DFT results

When tetragonal Ca8As5S (space group I-4, No. 82) is calculated with r²SCAN+rVV10, the R(450 nm) is 35 %, the R(550 nm) is 27 %, the R(633 nm) is 22 % and the R(650 nm) is 21 %. When CrTa2O6 (space group P-1) is calculated with HSE06, the largest unsigned sphere-projected magnetic moment among chromium sites is 3.12 μ_B. We ran r²SCAN on YPt2Si2 (space group P4/nmm) and found that its incompressibility is 167 GPa. When MgZrPdAg (space group F-43m) is calculated with r²SCAN, the imaginary part of the dielectric constant due to interband transitions at 0.5 eV is 81, the imaginary part of the dielectric constant due to interband transitions at 0.75 eV is 34, the imaginary part of the dielectric constant due to interband transitions at 1 eV is 19, the imaginary part of the dielectric constant due to interband transitions at 1.25 eV is 14, the imaginary part of the dielectric constant due to interband transitions at 1.5 eV is 11 and the imaginary part of the dielectric constant due to interband transitions at 2 eV is 12. We ran r²SCAN on orthorhombic PdY2Ge6 (space group Amm2, No. 38) and found that its real part of the dielectric function at 633 nm is -3.1 and its ε_2 at 633 nm is 22. We ran r²SCAN on Rh4Sn5 (space group Fmmm) and found that its total DOS at the Fermi energy calculated with SOC is 0.34 per eV per atom. We ran r²SCAN+U on monoclinic NiMgAs2O7 (space group P21/c, No. 14) and found that its effective mass of electrons is 0.47 m₀. We ran r²SCAN on trigonal In3Au7 (space group P-3c1, No. 165) and found that its total DOS at the Fermi energy calculated with SOC is 0.24 per eV per atom. We ran r²SCAN+rVV10 on rhombohedral NpZn2TlBr8 (space group R-3, No. 148) and found that its site-projected magnetic moment of Np is 3.76 μ_B. When Y4Te2SeS4 (space group C2/m) is calculated with r²SCAN+rVV10, the band gap pressure coefficient is -53.2 meV/GPa, the computed volume deformation potential of the band gap a_V is 3.17 eV, the computed V(∂E_g^dir/∂V) is 3.17 eV and the bulk modulus of elasticity is 59.5 GPa. When tetragonal Zn2Ru4ZrGe (space group P4/mmm, No. 123) is calculated with r²SCAN, the average spin moment per Ru atom including induced moments is 0.29 μ_B. We ran r²SCAN+rVV10 on CuAuF5 (space group C2/c) (remark: elastically unstable) and found that its elastic modulus c44 is 16.6 GPa, its elastic modulus c55 is 26.1 GPa, its elastic modulus c66 is -0.9 GPa, its elastic modulus c15 is 3.8 GPa, its elastic modulus c25 is 9.0 GPa and its elastic modulus c35 is -5.5 GPa. When Ac2ZnRhO6 (space group P21/c) is calculated with r²SCAN, the energy above the convex hull is 0.0 meV atom⁻¹, the atomization energy per atom is 5.60 eV/atom, the volumetric mass density is 9.20 g/cm³ and the energy of formation including the spin-orbit interaction is -2.495 eV/atom. We ran r²SCAN on monoclinic CuSc2P4O14 (space group P21/c, No. 14) and found that its effective mass of electrons is 27.00 m₀. We ran r²SCAN+rVV10 on BaHfSe3 (space group C2221) and found that its N_5d(E_F) of Ba in states/(eV·Ba atom) is 0.001, its N_5d(E_F) of Hf in states/(eV·Hf atom) is 0.011 and its N_4p(E_F) of Se in states/(eV·Se atom) is 0.020. We ran HSE06 on orthorhombic Bi3SbS6 (space group Cmc21, No. 36) and found that its computed energy band gap is 1.66 eV.